Crystal, Case, Method, Remark, "Electronic adsorption energy ΔE_ads, exothermic negative [eV]"
"1,4-di-tert-butyl-1,4-diazabutadiene adsorbed on α-cristobalite SiO2(101) with 4.9 single silanols per nm²", "intact molecule, surface coverage 0.61 nm^-2", ωB97M-V//r2SCAN+rVV10, the same calculation in r2SCAN+rVV10 missed its lab check, -1.10